Computed values

We ran HSE06 hybrid DFT on the (0001) surface plane of InGeTe3 (P-31m, #162) (outermost layer 3 Te, subsurface Ge, from the bulk band edges) and found that its electron affinity χ is 4.5 eV. When a selenium interstitial (Se(i)) in Zn3Te2Se (Cc, #9) is calculated with r2SCAN+rVV10 with HSE06 band edges, the no. of unpaired e⁻ (charge +2) is 0.00, the no. of unpaired e⁻ (charge +1) is 1, the no. of unpaired e⁻ (charge 0) is 0.00, the no. of unpaired e⁻ (charge -1) is 1 and the no. of unpaired e⁻ (charge -2) is 0.00. When the (1 1 -2) surface plane of BaSn(PO4)2 (C2/m, #12) (outermost layer O, subsurface O and 2 O, from the bulk band edges) is calculated with r2SCAN meta-GGA, the ionization energy is 8.0 eV. We ran r2SCAN meta-GGA on the (0001) surface of Sr3GaN3 (P63/m) (ending in Sr3GaN3 over Sr3GaN3) and found that its azimuthally averaged tensile surface stress is 1.4 N/m. We ran DD-RSH-CAM on vanadium on the magnesium site in Mg2VN3 (Cmc2_1, #36) and found that its (0/−) CTL above the VBM is 2.64 eV and its (0/−) CTL below the CBM is 1.11 eV. When the (1 0 0) surface plane of ordered NiGe0.75Si0.25 (P2_1/m, #11) (outermost layer 2 Ge, subsurface Ni and, on the other side, outermost layer GeSi, subsurface 4 Ni) is calculated with r2SCAN meta-GGA, the γ_avg is 2.05 J m⁻² and the half the trace of the mean surface stress tensor (tensile positive) is 2.2 N/m. We ran HSE06 hybrid DFT on a substitutional bromine impurity at the sulfur site (BrS) in K2ZnSb(SH)S3 (P-1, #2) (2i position, fractional coordinates 0.01, 0.8, 0.29) and found that its (+/0) CTL above the VBM is 2.09 eV, its (+/0) CTL below the CBM is 1.60 eV, its (0/−) CTL above the VBM is 2.33 eV and its (0/−) CTL below the CBM is 1.36 eV. When the (110) surface of LaPt4In (F-43m) (ending in LaPt2In over 2 Pt and, on the other side, ending in 2 Pt over LaPt2In) is calculated with r2SCAN meta-GGA, the γ_avg is 1.29 J m⁻² and the half the trace of the mean surface stress tensor (tensile positive) is 1.5 N/m. When Se on P's site in Ba3Si4P6 (P21/m) (site 2e at 0.1 0.25 0.41) is calculated with HSE06 hybrid DFT, the (+/0) CTL above the VBM is 1.08 eV and the (+/0) CTL below the CBM is 0.00 eV. When a substitutional fluorine impurity at the sulfur site (FS) in ordered Hg0.75Cd0.25S (Pmn2_1, #31) (2a site (0, 0.83, 0.13), most favorable growth conditions for the defect) is calculated with r2SCAN+rVV10 with HSE06 band edges, the E_form at the VBM (q = +1) is 0.07 eV, the E_form at the VBM (q = 0) is 0.95 eV and the E_form at the VBM (q = -1) is 2.28 eV. When Cl on O's site in Zr(PO4)F (C2/c) (site 8f at 0.16 0.01 0.41) is calculated with HSE06 hybrid DFT, the (+/−) CTL above the VBM is 4.65 eV and the (+/−) CTL below the CBM is 1.48 eV. We ran r2SCAN meta-GGA on Ta on Hf's site in HfO2 (Pca21) and found that its metastable (−/2−) CTL above the VBM is 4.56 eV. We ran HSE06 hybrid DFT on Sb on Ge's site in Ba2GeSb4S10 (P42/mbc) and found that its (+/−) CTL above the VBM is 1.32 eV and its (+/−) CTL below the CBM is 0.54 eV. When the (1 0 1) surface plane of spinel ZnMn2O4 (outermost layer a half-occupied layer of Mn, subsurface Zn) is calculated with r2SCAN+U, the shift of the outer Mn atoms toward the vacuum, relative to the slab midplane is -0.09 Å. When a substitutional lithium impurity at the cadmium site (LiCd) in stannite Cu2CdSnSe4 (at the defect's most favorable μ limit) is calculated with r2SCAN with HSE06 band edges, the E_form at the VBM (q = 0) is 0.61 eV and the E_form at the VBM (q = -1) is 0.65 eV. We ran r2SCAN+rVV10 with HSE06 band edges on a substitutional phosphorus impurity at the sulfur site (PS) in CdI2-type HfS2 and found that its no. of unpaired e⁻ (charge +3) is 0.00, its no. of unpaired e⁻ (charge +1) is 0.00, its no. of unpaired e⁻ (charge 0) is 1 and its no. of unpaired e⁻ (charge -1) is 0.00.